Simulation summary

Formula  Space group  Method  G-modulus [GPa]  Young's modulus [GPa]
rhombohedral Bi₂Al₄InSb₃  R3m  r²SCAN+rVV10  27  70
LiCu3Re6Te3S8  R-3c  DFT-r2SCAN  21  55
orthorhombic OsPr₃  Pnma  DFT-r2SCAN  18  48
HfPtSn  F-43m  DFT-r2SCAN  74  190
rhombohedral Ge₂AsSe  R3̄m  DFT-r2SCAN  27  72
ZnBeP2ON4  Cmc21  DFT-r2SCAN  105  259
orthorhombic InSbS₃  Pnma  r²SCAN+rVV10  19  49
monoclinic Cu₃YCa₂O₆  C2/m  DFT-r2SCAN  66  171